r²SCAN gives Ga4Ag in Imma, no. 74 an unscreened free-carrier plasma energy ħω_p of 8.20 eV, a smallest eigenvalue of the unscreened plasma frequency tensor of 7.49 eV, a lowest bulk plasmon energy of 12.76 eV, a plasmonic figure of merit −ε′/ε″ at 633 nm of 1.5, an opaque-surface solar absorptance α_sol of 15 % and a daylight transmittance of a 10 nm film of 11 %. r²SCAN predicts that Sr2Pd6InGe in C2/m has a real dielectric function ε1(633 nm) of 1.8 and a dielectric loss factor ε″ at 633 nm wavelength of 17. r2SCAN+rVV10 gives Tl2Rb3CsBr6 in C2/m, no. 12 an energy above the convex hull of 29 meV per atom, a cohesive energy of 3.03 eV/atom, a volumetric mass density of 4.44 g/cc and a ΔHf (incl. SOC) of -1.594 eV/atom. r²SCAN predicts that Mo2SbS2 in P2_1/m, no. 11 has a modulus of rigidity (G) of 53.5 GPa, a Young's modulus E of 133 GPa, a Poisson ratio (ν) of 0.24, a volumetric mass density of 6.53 g/cc, a modulus of hydrostatic compression of 83.3 GPa and a Ranganathan–Ostoja-Starzewski anisotropy index of 0.41. r2SCAN+U gives NpIn2CsI6 in R3, no. 146 a mean Cs Bader volume of 42.2 Å^3, a mean In Bader volume of 33.9 Å^3, a mean Np Bader volume of 24.2 Å^3 and a mean I Bader volume of 55.9 Å^3. r²SCAN predicts that Ca2Rh3Ir3B4 in P2/m has a reflectivity at 450 nm of 41 %, a reflectivity at 550 nm of 48 %, a reflectivity at 633 nm of 44 % and a reflectivity at 650 nm of 44 %. r²SCAN gives CuK2Cs4Si2O8 in P4_2/mnm, no. 136 a VB effective density of states at 300 K of 9.4e+20 per cm³, an energy separation to the next valence band of the same spin of 0.00 eV and an absolute VBM↑–VBM↓ separation of 0.66 eV. r²SCAN predicts that AlZn3Ag in Cm, no. 8 has a K0 of 94 GPa. r2SCAN+rVV10 shifted to the HSE06 gap predicts that LiTlAgBr3 in P21/m has a direct absorption edge (α = 1 μm⁻¹) of 3.42 eV, a calculated absorption threshold measured from the band-gap energy of 0.26 eV, a direct absorption edge (α = 10 μm⁻¹) of 4.41 eV, a direct absorption coefficient at 589 nm of 0.00 per μm and a photovoltaic efficiency limit of a 0.5 μm film from direct optical transitions of 1.6 %. r²SCAN gives AgMg3Y4 in P4/mmm, no. 123 a ρλ product along the least favorable axis of 18.9 ×10⁻¹⁶ Ω m² and a transport spin polarisation of -6 %. HSE06 predicts that Ac2PmNa3Te6 in C2/m, no. 12 (remark: 4f levels left out) has a calculated minimum vertical gap between the valence and conduction bands of 2.22 eV, a calculated electronic band gap Eg with SOC included of 1.84 eV and a calculated smallest same-k valence-to-conduction gap with SOC of 2.01 eV. r2SCAN+rVV10 predicts that TlAcSeS in R3m has an electron DOS mass mde of 3.8 m_e, a conduction band effective density of states Nc at 300 K of 1.8e+20 per cm³, an energy offset of the second conduction band from the first of 0.33 eV, a hole effective mass of 0.41 m_e, a hole DOS effective mass of 0.41 m_e and a VB effective density of states at 300 K of 6.5e+18 per cm³.